Relaxed structures from a DFT study of the gas-phase insertion MoOCl4 + GeH2 → MoO(GeH2Cl)Cl3

They can include metastable forms and fragments. Learned potentials proposed many of the starting structures.

A free molecule (4 Cl, 1 Ge, 2 H, 1 Mo and 1 O atoms, singlet), relaxed in ωB97X-D3(BJ):
9
pbc="F F F"
Mo 0.409 1.2 0.181
Cl 0.871 2.562 1.933
Cl -1.796 1.503 0.015
Cl 1.897 -0.333 1.079
Cl -2.018 -1.362 -1.669
Ge -0.353 -1.25 -0.296
H 0.76 -2.022 -0.997
H -0.835 -1.834 1.032
O 1.065 1.536 -1.279

The reactants' complex (4 Cl, 1 Ge, 2 H, 1 Mo and 1 O atoms, singlet), relaxed in ωB97X-D3(BJ):
9
pbc="F F F"
Mo -0.812 -0.453 0.312
Cl 0.32 1.479 1.255
Cl 0.958 -1.613 1.097
Cl -1.363 -2.091 -1.108
Cl -1.943 1.092 -0.914
O -1.853 -0.587 1.572
Ge 1.472 1.471 -0.893
H 0.59 0.076 -1.108
H 2.631 0.626 -0.212
